First-principles data

1. stack of bcc vanadium (110) topped by hcp ruthenium (0001), from bottom to top, strain no more than 2.5%, close-packed rows aligned: r2SCAN (remark: this method missed its lab check; an idealized interface) V/Ru work of adhesion, V lower and Ru upper 5.58 J m⁻²